tetragonal ZrSe$_2$ (zirconium diselenide) [P4$_2$/nmc] / vdW-DF-cx / volume 23.9 Å³/atom